DFT results

With DFT-LDA, we obtain for lutetium substituting for uranium (Lu_{U}) in RuSiU (#62) (1 of 8 replaced) a degree of spin polarisation around EF of 15.53 %, a net spin magnetization integrated over the cell of 5.442 μB and a maximum atom-resolved spin moment of 1.054 μB.

With HSE06 hybrid DFT, we obtain for GdNiAl4Ge2 (R-3m) (remark: doubtful) a degree of spin polarisation around EF of 5.36 %.